{"formula": "PtMnTi2Sb2", "sg": "R3m", "xc": "DFT-r2SCAN", "average imaginary part of the interband relative permittivity (800–2500 nm)": 9.0}
{"formula": "MnLiH3", "sg": "Pmmn", "xc": "DFT-r2SCAN", "average imaginary part of the interband relative permittivity (800–2500 nm)": 11}
{"formula": "CoNi", "sg": "Pmmn", "xc": "DFT-r2SCAN", "average imaginary part of the interband relative permittivity (800–2500 nm)": 37}
{"formula": "InZrIr2", "sg": "I4/mmm", "xc": "DFT-r2SCAN", "average imaginary part of the interband relative permittivity (800–2500 nm)": 8.7}
{"formula": "PtPd4Zr", "sg": "Cmmm", "xc": "DFT-r2SCAN", "average imaginary part of the interband relative permittivity (800–2500 nm)": 35}
{"formula": "MgZn2-type Mg2Yb", "xc": "DFT-r2SCAN", "average imaginary part of the interband relative permittivity (800–2500 nm)": 55}
{"formula": "Pd6NiTa2", "sg": "Fmmm", "xc": "DFT-r2SCAN", "average imaginary part of the interband relative permittivity (800–2500 nm)": 42}
{"formula": "HgPd5Se", "sg": "P4/mmm", "xc": "DFT-r2SCAN", "average imaginary part of the interband relative permittivity (800–2500 nm)": 50}
{"formula": "ZnAg3Pd4", "sg": "I4/mmm", "xc": "DFT-r2SCAN", "average imaginary part of the interband relative permittivity (800–2500 nm)": 23}
{"formula": "Cu3PdCa2Sb4", "sg": "P-4m2", "xc": "DFT-r2SCAN", "average imaginary part of the interband relative permittivity (800–2500 nm)": 29}
{"formula": "FeMnCaC2", "sg": "I-4m2", "xc": "DFT-r2SCAN", "average imaginary part of the interband relative permittivity (800–2500 nm)": 19}
{"formula": "Pr2Ru3Ge5", "sg": "Ibam", "xc": "DFT-r2SCAN", "average imaginary part of the interband relative permittivity (800–2500 nm)": 29}